Crystal; Symmetry; System; Method; Remark; ⁹¹Zr anisotropic hyperfine coupling constant b (A∥ = a + 2b) [MHz]
monoclinic ZrO2; P21/c, No. 14; chlorine replacing oxygen adjacent to lanthanum replacing zirconium, charge -1, spin 1/2, on the O site with 3 Zr at a mean 2.09 Å, about C1 symmetry, nucleus: Zr with 6 O at 2.05 to 2.30 Å and 1 Cl at 2.49 Å, with the most spin; PBEsol on HSE06 geometries; "hardly checked against measurements for such a metal; the orbital term is left out, and may be large; the isotropic part lacks core polarization"; 8.60